First-principles data

- bare MgO(100), surface Mg atom (bonded to 5 O, and to O of the adsorbate; level with the adsorbate-free surface's top heavy atom; one of 2 alike) beside intact adsorbed H2O2, coverage 0.71 per nm²: HSE06 ΔSCF on r²SCAN+rVV10 geometries (remark: its calibration, in a metal, may not carry over) Mg 2p3/2 XPS binding energy referred to the vacuum level of the surface before adsorption and calibrated to a single measured peak 54.04 eV